Computed values

When GaIrRuTi (space group F-43m, cubic) is calculated with LDA, the Hill-averaged Poisson ratio is 0.293, the polycrystalline longitudinal sound velocity is 5.915 km/s, the v_t (polycrystal) is 3.200 km/s and the Debye temperature derived from elastic moduli is 446.2 K.
We ran PBEsol on CuTeF6 (space group Fm-3m) and found that its Hill-averaged Poisson ratio is 0.363, its polycrystalline longitudinal sound velocity is 5.316 km/s, its v_t (polycrystal) is 2.466 km/s and its Debye temperature derived from elastic moduli is 323.0 K.
When PdHfBa2O6 (space group Fm-3m, cubic) is calculated with BEEF-vdW, the Hill-averaged Poisson ratio is 0.237, the polycrystalline longitudinal sound velocity is 5.858 km/s, the v_t (polycrystal) is 3.437 km/s and the Debye temperature derived from elastic moduli is 469.8 K.
We ran PBEsol on La2RuC (space group Immm) and found that its Hill-averaged Poisson ratio is 0.310, its polycrystalline longitudinal sound velocity is 3.382 km/s, its v_t (polycrystal) is 1.773 km/s and its Debye temperature derived from elastic moduli is 200.4 K.
We ran PBEsol on hcp Ba (space group P63/mmc) (remark: doubtful) and found that its Hill-averaged Poisson ratio is 0.274, its v_t (polycrystal) is 1.069 km/s and its Debye temperature derived from elastic moduli is 91.64 K. As measured, Ba (W type (bcc), Im-3m) has a transverse speed of sound of 1160 m/s. As measured, Ba (bcc (A2), Im-3m) has a Poisson's ratio of 0.276. As measured, Ba (bcc, Im-3m) has a Debye temperature of 110 K.
We ran HSE06 on Sr3AuN (space group Pm-3m) and found that its Hill-averaged Poisson ratio is 0.269, its polycrystalline longitudinal sound velocity is 3.620 km/s, its v_t (polycrystal) is 2.036 km/s and its Debye temperature derived from elastic moduli is 222.6 K.
When Nb3W5 (space group Im-3m) is calculated with LDA, the Hill-averaged Poisson ratio is 0.315, the polycrystalline longitudinal sound velocity is 5.281 km/s, the v_t (polycrystal) is 2.743 km/s and the Debye temperature derived from elastic moduli is 363.5 K.
When NbPt2 (space group Fd-3m) is calculated with HSE12, the Hill-averaged Poisson ratio is 0.327, the polycrystalline longitudinal sound velocity is 5.029 km/s, the v_t (polycrystal) is 2.547 km/s and the Debye temperature derived from elastic moduli is 335.7 K.
We ran LDA on GaLa3O (space group Pm-3m, cubic) and found that its Hill-averaged Poisson ratio is 0.289, its polycrystalline longitudinal sound velocity is 4.333 km/s, its v_t (polycrystal) is 2.361 km/s and its Debye temperature derived from elastic moduli is 273.9 K.
We ran PBEsol on Ta3Pt (space group Pm-3n) and found that its Hill-averaged Poisson ratio is 0.312, its polycrystalline longitudinal sound velocity is 4.593 km/s, its v_t (polycrystal) is 2.401 km/s and its Debye temperature derived from elastic moduli is 311.4 K.
We ran PBEsol on PbCd2O4 (space group C2/m, monoclinic) (remark: doubtful: two programs disagree under PBEsol) and found that its Hill-averaged Poisson ratio is 0.364, its v_t (polycrystal) is 1.618 km/s and its Debye temperature derived from elastic moduli is 223.6 K.
When TiRhPdCu (space group Pmmm) is calculated with PBEsol, the Hill-averaged Poisson ratio is 0.303, the polycrystalline longitudinal sound velocity is 5.850 km/s, the v_t (polycrystal) is 3.112 km/s and the Debye temperature derived from elastic moduli is 435.1 K.
When V2MoN (space group C2/m, monoclinic) is calculated with PBEsol, the Hill-averaged Poisson ratio is 0.308, the polycrystalline longitudinal sound velocity is 7.385 km/s, the v_t (polycrystal) is 3.889 km/s and the Debye temperature derived from elastic moduli is 572.4 K.
When TaAlPb2O6 (space group Fm-3m, cubic) is calculated with MACE-MPA-0 (machine-learned potential), the Hill-averaged Poisson ratio is 0.292, the polycrystalline longitudinal sound velocity is 5.363 km/s, the v_t (polycrystal) is 2.908 km/s and the Debye temperature derived from elastic moduli is 415.7 K.
We ran PBEsol on SnIrNb6 (space group Pm-3, cubic) and found that its Hill-averaged Poisson ratio is 0.317, its polycrystalline longitudinal sound velocity is 5.522 km/s, its v_t (polycrystal) is 2.858 km/s and its Debye temperature derived from elastic moduli is 367.8 K.
We ran PBEsol+U on TiZr3O (space group Pm-3m, cubic) and found that its Hill-averaged Poisson ratio is 0.285, its polycrystalline longitudinal sound velocity is 6.053 km/s, its v_t (polycrystal) is 3.321 km/s and its Debye temperature derived from elastic moduli is 424.6 K.
We ran HSE06 on PtTa3N (space group Pm-3m, cubic) and found that its Hill-averaged Poisson ratio is 0.377, its polycrystalline longitudinal sound velocity is 4.732 km/s, its v_t (polycrystal) is 2.100 km/s and its Debye temperature derived from elastic moduli is 288.0 K.
When YSrBa2 (space group Cmmm, orthorhombic) is calculated with PBEsol, the Hill-averaged Poisson ratio is 0.244, the polycrystalline longitudinal sound velocity is 2.581 km/s, the v_t (polycrystal) is 1.502 km/s and the Debye temperature derived from elastic moduli is 138.3 K.
We ran HSE06 on Zr3GaC (space group Pm-3m) and found that its Hill-averaged Poisson ratio is 0.256, its polycrystalline longitudinal sound velocity is 6.338 km/s, its v_t (polycrystal) is 3.632 km/s and its Debye temperature derived from elastic moduli is 458.1 K.
We ran PBEsol on ZrAgInAl (space group Pmmm) and found that its Hill-averaged Poisson ratio is 0.275, its polycrystalline longitudinal sound velocity is 4.952 km/s, its v_t (polycrystal) is 2.757 km/s and its Debye temperature derived from elastic moduli is 344.1 K.
We ran PBEsol on RuYKH6 (space group F-43m, cubic) and found that its Hill-averaged Poisson ratio is 0.283, its polycrystalline longitudinal sound velocity is 5.033 km/s, its v_t (polycrystal) is 2.768 km/s and its Debye temperature derived from elastic moduli is 420.0 K.
We ran vdW-DF3-opt1 on Rh7Ti (space group Fm-3m, cubic) and found that its Hill-averaged Poisson ratio is 0.256, its polycrystalline longitudinal sound velocity is 6.457 km/s, its v_t (polycrystal) is 3.700 km/s and its Debye temperature derived from elastic moduli is 510.8 K.
When Sb3GaS4Te2 (space group Cm, monoclinic) is calculated with PET-OMAD-S+D3(BJ) (machine-learned potential), the Hill-averaged Poisson ratio is 0.320.
When Mo5V3 (space group Im-3m, cubic) is calculated with r2SCAN, the Hill-averaged Poisson ratio is 0.339, the polycrystalline longitudinal sound velocity is 6.413 km/s, the v_t (polycrystal) is 3.162 km/s and the Debye temperature derived from elastic moduli is 431.4 K.